First-principles data

Compound, Case, Functional, Remark, Adsorption energy (negative if bound) [eV]
"Sb(NMe2)3 adsorbed on hydroxylated α-Al2O3(0001), with 15.3 bridging OH per nm²", "molecular adsorption, coverage 0.73 nm⁻²", r²SCAN+rVV10, not checked against measurements, -0.86
Hf(OMe)4 adsorbed on α-cristobalite SiO2(101) with 4.9 single silanols per nm², "molecular adsorption, coverage 0.61 nm⁻²", rev-vdW-DF2//r²SCAN+rVV10, "the same calculation in r2SCAN+rVV10 missed its lab check; counts from the monomer, though the vapour can be largely dimers", -1.35
"SiH3(NiPr2) on the Si(100)-(2×1):H surface, one H on every dimer atom", "molecular adsorption, coverage 0.85 nm⁻²", ωB97M-V//r²SCAN+rVV10, not checked against measurements, -0.57